DFT results

According to PBEsol+DMFT at 600 K with a fixed double counting, Co2P (space group Fm-3m) (double counting: fixed, kelvin: 600) has a magnetic-ion character at the poorer band edge in DMFT, set to 0 if gapless or if a wide band determines the gap of 0.0 %.
According to HSEsol, Tl3BrF2 (space group P21/m) has a volume per atom of 27 Å³ per atom.